PBEsol gives the Ga2AlAs3(11-20) surface (P3m1, #156) (8.1 Å film) an EA of 4.08 eV.
When Ta2O5 (phase not stated) is measured, the electron affinity is 3.3 eV. vdW-DF predicts that the Ta2O5(010) surface (Cmmm, #65) (19.5 Å film) has an EA of 4.61 eV.
PBEsol gives the ordered Mg0.5Zn0.5Te(11-20) surface (P3m1, #156) (4.4 Å film) an EA of 3.02 eV.
PBEsol gives the PdSeS(100) surface (Pca2_1, #29) (5.8 Å film) an EA of 4.63 eV.
WC predicts that the TiRuTe(110) surface (F-43m, #216) (10.7 Å film) has an EA of 3.83 eV.
In the lab, In2O3 (Ia-3) shows an electron affinity of 4.45 eV. PBE+D3 gives the corundum-type In2O3(0001) surface (R-3c, #167) (4.9 Å film) an EA of 4.48 eV.
PBEsol+D3(BJ) predicts that the ordered Cd0.5Hg0.5Te(11-20) surface (P3m1, #156) (9.2 Å film) has an EA of 4.13 eV.
optB88-vdW gives a (001) film of SrS (about 9 Å thick, with Ca for the outermost Sr) an EA of 2.26 eV.
HSE06@PBE gives the (110) surface of rutile GeO2 (P42/mnm) (9.4 Å film) an EA of 6.11 eV.
PBEsol predicts that the (100) surface of Pb5Se4Te (C2/m) (12.6 Å film) has an EA of 3.99 eV.
MS2 gives a 2D form of HfSTe (under +2% of biaxial strain in its plane) (remark: doubtful) an EA of 4.70 eV.
PBE predicts that the (010) surface of GeSiN2O (Cm) (4.5 Å film) has an EA of 5.61 eV.
PBEsol predicts that the (10-10) surface of HfZr2S6 (P-3m1) (8.1 Å film) has an EA of 5.52 eV.
Experiment gives AlN (P63mc) an electron affinity of 1.9 eV. PBEsol predicts that the B1 AlN(001) surface (10.1 Å film) has an EA of 1.47 eV.
PBEsol gives a neutral vacant tellurium site (Va(Te)) (site 5 of 6) in a sheet of Bi3SbTe6 (20-atom cell) (remark: doubtful) an EA of 4.32 eV.
PBE predicts that a 2D form of BiSbSeTe2 (remark: doubtful) has an EA of 4.49 eV.
HSEsol gives a sheet of SnGePBr an EA of 4.28 eV.
AM05 gives the (100) surface of HgZn4Se4Te (Imm2) (6.3 Å film) an EA of 3.91 eV.
LDA predicts that the (100) surface of GaAl4P5 (Imm2) (7.7 Å film) has an EA of 4.50 eV.
PBE predicts that the Sn2GeSeTe2(11-20) surface (P3m1, #156) (4.3 Å film) has an EA of 3.84 eV.
PBEsol gives the HfGeO4(100) surface (Cmmm, #65) (6.5 Å film) an EA of 6.45 eV.
PBE gives the ordered Ge0.2Si0.8(001) surface (C2/m, #12) (8.3 Å film, hydrogen-capped) an EA of 3.54 eV.
HSE06@PBE predicts that the (110) surface of zinc-blende BP (F-43m) (6.4 Å film) has an EA of 4.76 eV.
HSE06@PBE predicts that the (100) surface of LiSiNO (Pca21) (5.2 Å film) has an EA of 1.97 eV.
Experiment gives the (110) surface of AlSb (F-43m) an electron affinity of 3.65 eV (single crystal, (110) face, photoelectric threshold minus gap). PBEsol predicts that the AlSb(110) surface (8.7 Å film) has an EA of 4.24 eV.
r2SCAN gives a (110) film of HfSnS4 (about 8 Å thick ({100} on the underlying cubic axes), with Te for the outermost S) an EA of 5.27 eV.
LDA predicts that the ordered ZnS0.5Se0.5(11-20) surface (P3m1, #156) (9.9 Å film) has an EA of 3.66 eV.
HSE06@PBE predicts that a (001) film of ZrGeO4 (about 11 Å thick) has an EA of 3.27 eV.
PBEsol gives the (010) surface of BaPbSn2S4 (C2/m) (10.5 Å film) an EA of 3.08 eV.
HSE06@PBE gives a sheet of BiSb3Se3Te3 (Pm) (2 layers) (remark: doubtful) an EA of 4.13 eV.
HSE06@PBE gives the ordered GaP0.5As0.5(100) surface (Pmn2_1, #31) (5.9 Å film) an EA of 4.26 eV.
PBE+D3 predicts that a 2D form of InSbSTe2 (R3m, #160) (1 layer) (remark: doubtful) has an EA of 4.83 eV.